First-principles data

| Formula | System | Method | Remark | NQCC C_Q for ¹⁷O [MHz] |
|---|---|---|---|---|
| amorphous InGaZnO4 generated with a cooling rate of 3 K/ps | O atom (bonded to 2 In and 1 Zn; 3.34 Å from the defect) at interstitial H (charge -1; as a hydroxyl; nearest metals Zn at 2.3 Å, Zn at 2.5 Å, In at 2.6 Å, In at 2.6 Å and Ga at 3.0 Å) | HSE06 on r²SCAN geometries | such values missed their lab check; a learned potential made the glass; it may ionize in a larger cell; metals trap two of the electrons, and in HSE06 such forms are almost never as stable as charge +1 | 5.00 |
| a-In–Ga–Zn–O with cation ratio In:Ga:Zn = 2:1:1 | O atom (bonded to 2 In and 1 Ga; 2.67 Å from the defect) at interstitial H (charge +1; as a hydroxyl; nearest metals In at 2.5 Å, Ga at 2.7 Å, In at 2.7 Å, In at 2.8 Å and In at 3.1 Å) | HSE06 on r²SCAN geometries | such values missed their lab check; a learned potential made the glass | 5.30 |